Computed values

We ran r²SCAN on HSE06 geometries on B on Mg's site next to N on O's site in MgO [Fm-3m] (charge +1, spin 1/2, about Cs symmetry, nucleus: O with 6 Mg at 2.08 to 2.18 Å, 2.93 Å from the atom with the most spin, mean of 2 alike) (remark: this charge is never the stable one) and found that its electric quadrupole interaction constant eQV_zz/h of O-17 is -0.94 MHz and its net spin within the atom's Voronoi cell is 0.051 electrons. We ran r²SCAN on HSE06 geometries on the Al_La-Al_La associate in hexagonal La₂O₃ (charge +1, spin 1/2, about C1 symmetry, nucleus: O with 5 La at 2.74 to 2.81 Å and 6 O at 2.96 to 3.14 Å, with the most spin) and found that its electric quadrupole interaction constant eQV_zz/h of O-17 is -14.5 MHz and its net spin within the atom's Voronoi cell is 0.813 electrons. We ran r²SCAN on HSE06 geometries on the Sn_Si-Ga_Si associate in alpha-quartz SiO₂ (charge 0, spin 1/2, about C1 symmetry, nucleus: O with 1 Ga at 1.98 Å and 1 Sn at 2.00 Å, with the most spin) and found that its electric quadrupole interaction constant eQV_zz/h of O-17 is -11.2 MHz and its net spin within the atom's Voronoi cell is 0.790 electrons. When the Ta_Hf-Al_Hf associate in HfZrO₄ [#7] (polar orthorhombic phase, Hf and Zr in alternate (001) planes, charge -1, spin 1/2, about C1 symmetry, nucleus: O with 1 Al at 2.05 Å, 2 Zr at 2.15 to 2.31 Å and 1 Ta at 2.26 Å, 2.26 Å from the atom with the most spin) is calculated with r²SCAN on HSE06 geometries, the electric quadrupole interaction constant eQV_zz/h of O-17 is -1.20 MHz and the net spin within the atom's Voronoi cell is 0.037 electrons. We ran r²SCAN on HSE06 geometries on Mo_Zr in monoclinic ZrO₂ (charge 0, spin 1, about C1 symmetry, nucleus: O with 1 Mo at 2.16 Å and 3 Zr at 2.16 to 2.27 Å, 2.16 Å from the atom with the most spin) and found that its electric quadrupole interaction constant eQV_zz/h of O-17 is -1.88 MHz and its net spin within the atom's Voronoi cell is 0.048 electrons. We ran r²SCAN on HSE06 geometries on the V_Zr-F_O associate in zircon-type ZrSiO₄ (charge 0, spin 1/2, about C1 symmetry, nucleus: O with 1 Si at 1.69 Å and 1 Zr at 2.41 Å, with the most spin) (remark: this charge is never the stable one) and found that its electric quadrupole interaction constant eQV_zz/h of O-17 is -13.7 MHz and its net spin within the atom's Voronoi cell is 0.827 electrons. When the Ti_Hf-Si_Hf associate in ferroelectric orthorhombic HfO₂ (charge -3, spin 3/2, about C1 symmetry, nucleus: O with 3 Hf at 2.07 to 2.18 Å, 4.56 Å from the atom with the most spin) is calculated with r²SCAN on HSE06 geometries (remark: a state with opposed spins is lower; the ground state is unsure; the electron may be partly the host's own), the electric quadrupole interaction constant eQV_zz/h of O-17 is 1.58 MHz and the net spin within the atom's Voronoi cell is 0.032 electrons. When the F_O-Ca_Y associate in cubic Y₂O₃ (charge +1, spin 1/2, on the Y site with 6 O at a mean 2.28 Å, about C1 symmetry, nucleus: O with 4 Y at 2.22 to 2.38 Å, 2.97 Å from the atom with the most spin) is calculated with r²SCAN on HSE06 geometries, the electric quadrupole interaction constant eQV_zz/h of O-17 is 1.35 MHz and the net spin within the atom's Voronoi cell is 0.074 electrons. When the Mo_In-Al_In associate in bixbyite In₂O₃ (charge +1, spin 1, on the In site with 6 O at a mean 2.18 Å and the In site with 6 O at a mean 2.19 Å, about C1 symmetry, nucleus: O with 1 Mo at 2.01 Å, 1 Al at 2.15 Å and 2 In at 2.25 to 2.28 Å, 2.01 Å from the atom with the most spin) is calculated with DD-PBE0 on HSE06 geometries (remark: the sign means little, as η is near 1), the electric quadrupole interaction constant eQV_zz/h of O-17 is -2.63 MHz. When the Na_Zn-N_O associate in wurtzite ZnO (charge +2, spin 1, about C1 symmetry, nucleus: O with 4 Zn at 1.93 to 1.98 Å, 3.15 Å from the atom with the most spin) is calculated with r²SCAN on HSE06 geometries, the electric quadrupole interaction constant eQV_zz/h of O-17 is -0.48 MHz and the net spin within the atom's Voronoi cell is 0.018 electrons. When Y_Ge in rutile GeO₂ (charge +1, spin 1, about C2v symmetry, nucleus: O with 2 Ge at 1.82 Å and 1 Y at 2.11 Å, 2.88 Å from the atom with the most spin, mean of 2 alike) is calculated with r²SCAN on HSE06 geometries (remark: the sign means little, as η is near 1), the electric quadrupole interaction constant eQV_zz/h of O-17 is -5.80 MHz. We ran r²SCAN on HSE06 geometries on Pd on Al's site in α-Al2O3 [R-3c] (charge 0, spin 1/2, about C1 symmetry, nucleus: O with 3 Al at 1.82 to 1.96 Å and 1 Pd at 2.14 Å, 2.14 Å from the atom with the most spin) and found that its electric quadrupole interaction constant eQV_zz/h of O-17 is 2.15 MHz and its net spin within the atom's Voronoi cell is 0.149 electrons.